First-principles data

[rev-vdW-DF2] ordered ZnS0.5Se0.5 [#8]: formation energy = -0.8 eV/atom
[PET-OMAD-S (machine-learned potential)] NbTiSi4 [C2/m]: formation energy = -0.5 eV/atom
[rev-vdW-DF2] Sr2SCl2 [P-3m1]: formation energy = -2.5 eV/atom
[PET-OMAD-S (machine-learned potential)] Mo2AuC [#194]: formation energy = -0.1 eV/atom